Simulation summary

Calculations on Sr5Ta4O15 in No. 164 with hybrid DFT (HSE06) yield an atomic volume of 13.4 Å³ per atom. Calculations on the MnCu3Al4(110) surface in No. 123 (t_film = 6.2 Å) with DFT (r2SCAN) yield a magnetic moment per atom of 0.42 μB per atom. Calculations on Sn2BiSbSe5 in Cm with DFT (r2SCAN) yield a theoretical electronic band gap of 0.00 eV. With r2SCAN+D4, we obtain for the Cd2ZnS2Te(100) surface in No. 44 (t_film = 8.3 Å) a valence band maximum below the vacuum level of 5.74 eV. Calculations on the MnFe2CoPt2(110) surface in No. 99 (t_film = 3.7 Å) with rMS-RPBEl yield a magnetic moment per atom of 2.19 μB per atom. With DFT (r2SCAN), we obtain for the (001) surface of orthorhombic CaTiO3 in Pnma (5.3 Å film) a valence band maximum below the vacuum level of 6.24 eV. With DFT (r2SCAN), we obtain for the (100) surface of Zr2PdAl2 in P4/mbm (12.9 Å film) a WF of 3.45 eV. Calculations on Mo5Ir4Rh in No. 123 with r2SCAN+SOC yield a density of electronic states g(E) within roughly 0.4 eV on either side of the Fermi level of 0.581 states/eV per atom. Calculations on ordered Cd0.25Hg0.75S in No. 38 with DFT-LDA (remark: doubtful: it includes the strain energy of another functional's geometry) yield a ΔE_mix vs. P42/mnm HgS and P42/mnm CdS of 3.239 meV/atom. With MS1, we obtain for the HfZrCN(100) surface in No. 119 (t_film = 11.5 Å) (remark: doubtful) a WF of 2.65 eV. Calculations on a tantalum atom occupying a niobium lattice site (TaNb) in Ti4NbAl11 in No. 99 (on 1 of 4 sublattice sites) with vdW-DF-C09 (remark: doubtful: it includes the strain energy of another functional's geometry) yield a substitution energy of 0.23 eV. Calculations on a neutral Si vacancy (site 3 of 6) in V2Co3NiSi6 in R3m (36-atom cell, from the pure elements) with BEEF-vdW (remark: doubtful: it includes the strain energy of another functional's geometry) yield a formation energy E_f of 2.71 eV. With DFT (PBEsol), we obtain for the (100) surface of PrIr2Ge2 in P4/nmm (4.2 Å film) a WF of 3.70 eV. Calculations on a selenium atom occupying a niobium lattice site (SeNb) in 2H-niobium disulfide (on 1 of 8 sublattice sites) with HSE06+D3(BJ) yield a substitution energy of 5.03 eV. Calculations on the (001) surface of CaNiIn2 in Cmcm (15.0 Å film) with AM05 yield a density of electronic states g(E) within roughly 0.2 eV on either side of the Fermi level of 0.617 states/eV per atom. Calculations on the (100) surface of KAuBr3 in C2/m (5.4 Å film) with optB88-vdW yield an EA of 4.93 eV.